compound; system; method; remark; ¹⁷O NMR quadrupolar coupling parameter C_Q [MHz]
amorphous InGaZnO4 of low density (5.53 g/cm³); O atom (bonded to 1 In, 1 Ga and 2 Zn at 1.84 to 2.29 Å), defect-free, quenched sample 6; HSE06 on r2SCAN geometries; "such values missed their lab check; a learned potential made the glass"; -3.27